crystal, space group, system, method, remark, result
rhombohedral As1 Au1 Ba2, R3m, -, DFT (r2SCAN), doubtful, mh* (harmonic average over directions) 2.812 m₀
monoclinic Hg1 S1 Se1 Zn1, Cc, uniaxial [010] strain of -2.4%, DFT (r2SCAN), -, frequency of the lowest Γ-point optical mode (negative values denote imaginary frequencies) 31.19 cm-1
rhombohedral Pt3 Se1 Te5, R3, -, rVV10, -, formation energy per atom -0.34 eV per atom
In2Al3N5, R3m, at 5 GPa, CHGNet 0.3.0 (machine-learned potential), -, volume 12.4 Å³ per atom
tetragonal Co2 Si3 W1, P4̄m2, -, DFT (r2SCAN), -, formation energy per atom -0.31 eV per atom
trigonal Ge1 Si4 Sn1, P3m1, "+1.6% [0001] uniaxial strain, lateral dimensions fixed", SCAN, -, mean density of states in a window of roughly ±0.4 eV centred on EF 0.082 states/eV per atom
tetragonal Cu2 S4 Sn1 Zn1, P4̄2m, "-3.6% biaxial strain in (001), no Poisson relaxation", DFT-PBEsol, -, frequency of the lowest Γ-point optical mode (negative values denote imaginary frequencies) 52.55 cm-1
trigonal ordered In₀.₅Ga₀.₅Se, P3m1, under +1.5% shear between [112̄0] and [0001], r²SCAN+rVV10, -, calculated band-gap energy 0.88 eV